{"formula": "Ca12Cu6Ga", "sg": "Im-3", "xc": "r2SCAN", "shortest Cu–Cu bond length [Å]": 2.37, "nearest-neighbour Ca–Cu distance [Å]": 2.92, "nearest-neighbour Ca–Ga distance [Å]": 3.56}
{"formula": "Ti8SrS16", "sg": "P-3m1, #164", "xc": "r2SCAN+rVV10", "nearest-neighbour Ti–S distance [Å]": 2.40, "nearest-neighbour Sr–S distance [Å]": 2.95}
{"formula": "CsP2AtO8", "sg": "C2/m, #12", "xc": "r2SCAN", "nearest-neighbour P–O distance [Å]": 1.48, "nearest-neighbour At–O distance [Å]": 2.12, "nearest-neighbour Cs–O distance [Å]": 3.16}
{"formula": "ordered Ni5Ga1.5Al1.5", "sg": "Pm, #6", "xc": "r2SCAN", "nearest-neighbour Ni–Ga distance [Å]": 2.38, "nearest-neighbour Ni–Al distance [Å]": 2.44, "shortest Ni–Ni bond length [Å]": 2.48}
{"formula": "IrMgSc", "sg": "I4mm, #107", "xc": "r2SCAN", "nearest-neighbour Sc–Ir distance [Å]": 2.69, "nearest-neighbour Mg–Ir distance [Å]": 2.75}
{"formula": "Ag2LaSr", "sg": "P4/mmm, #123", "xc": "r2SCAN", "nearest-neighbour La–Ag distance [Å]": 3.24, "nearest-neighbour Sr–Ag distance [Å]": 3.46}
{"formula": "Zn3Pt4Sc", "sg": "I4/mmm, #139", "xc": "r2SCAN", "nearest-neighbour Pt–Zn distance [Å]": 2.65, "nearest-neighbour Sc–Pt distance [Å]": 2.76}
{"formula": "LaAuOS", "sg": "P21", "xc": "r2SCAN", "nearest-neighbour Au–S distance [Å]": 2.29, "nearest-neighbour La–O distance [Å]": 2.37}
{"formula": "C16H14Cu2I2N4S2", "sg": "P21/c, #14", "xc": "r2SCAN+rVV10", "nearest-neighbour C–H distance [Å]": 1.08, "nearest-neighbour C–N distance [Å]": 1.33, "shortest C–C bond length [Å]": 1.38, "nearest-neighbour C–S distance [Å]": 1.75, "nearest-neighbour Cu–N distance [Å]": 1.94, "nearest-neighbour Cu–I distance [Å]": 2.50}
{"formula": "SnZr6Sb2", "sg": "P-62m, #189", "xc": "r2SCAN", "nearest-neighbour Zr–Sn distance [Å]": 2.82, "nearest-neighbour Zr–Sb distance [Å]": 2.90}
{"formula": "Ba2K3F8", "sg": "Cmmm, #65", "xc": "r2SCAN", "nearest-neighbour Ba–F distance [Å]": 2.57, "nearest-neighbour K–F distance [Å]": 2.57}
{"formula": "Al37Cu2Fe12", "sg": "Cm, #8", "xc": "r2SCAN", "nearest-neighbour Fe–Al distance [Å]": 2.34, "nearest-neighbour Cu–Al distance [Å]": 2.37}
{"formula": "InSc3O", "sg": "Pm-3m, #221", "xc": "r2SCAN", "nearest-neighbour Sc–O distance [Å]": 2.22, "nearest-neighbour Sc–In distance [Å]": 3.14}
{"formula": "WRu3Ga2", "sg": "P4/mmm", "xc": "r2SCAN", "nearest-neighbour Ru–Ga distance [Å]": 2.58, "nearest-neighbour W–Ru distance [Å]": 2.65}
{"formula": "Mg9CaSr2", "sg": "R-3m, #166", "xc": "r2SCAN", "shortest Mg–Mg bond length [Å]": 3.07, "nearest-neighbour Ca–Mg distance [Å]": 3.64, "nearest-neighbour Sr–Mg distance [Å]": 3.65}
{"formula": "C11H12Cl3NO3", "sg": "P-1, #2", "xc": "r2SCAN+rVV10", "nearest-neighbour H–O distance [Å]": 0.99, "nearest-neighbour H–N distance [Å]": 1.03, "nearest-neighbour C–H distance [Å]": 1.08, "nearest-neighbour C–O distance [Å]": 1.23, "shortest C–C bond length [Å]": 1.39, "nearest-neighbour C–Cl distance [Å]": 1.77}
{"formula": "In3Sn3Se8", "sg": "R-3m", "xc": "r2SCAN+rVV10", "nearest-neighbour In–Se distance [Å]": 2.58, "nearest-neighbour Sn–Se distance [Å]": 2.88}
{"formula": "Mn2Y3Sb3O14", "sg": "R-3m, #166", "xc": "r2SCAN+U", "nearest-neighbour Sb–O distance [Å]": 1.94, "nearest-neighbour Mn–O distance [Å]": 2.05, "nearest-neighbour Y–O distance [Å]": 2.29}
{"formula": "CoAl2O4", "sg": "Fd-3m", "xc": "r2SCAN+U", "nearest-neighbour Al–O distance [Å]": 1.92, "nearest-neighbour Co–O distance [Å]": 1.96}
{"formula": "Fe2MnSc2", "sg": "Pmmn, #59", "xc": "r2SCAN", "shortest Fe–Fe bond length [Å]": 2.42, "nearest-neighbour Mn–Fe distance [Å]": 2.43, "nearest-neighbour Sc–Fe distance [Å]": 2.77}
{"formula": "RhFe4", "sg": "C2/m, #12", "xc": "r2SCAN", "shortest Fe–Fe bond length [Å]": 2.45, "nearest-neighbour Fe–Rh distance [Å]": 2.53}
{"formula": "PtPdGe", "sg": "P63mc, #186", "xc": "r2SCAN", "nearest-neighbour Pt–Ge distance [Å]": 2.48, "nearest-neighbour Pd–Ge distance [Å]": 2.55}
{"formula": "ZnCu2K3F9", "sg": "P-3m1, #164", "xc": "r2SCAN", "nearest-neighbour Cu–F distance [Å]": 2.00, "nearest-neighbour Zn–F distance [Å]": 2.02, "nearest-neighbour K–F distance [Å]": 2.84}
{"formula": "V2FeRh5", "sg": "Pbam", "xc": "r2SCAN", "nearest-neighbour Fe–Rh distance [Å]": 2.59, "nearest-neighbour V–Rh distance [Å]": 2.62}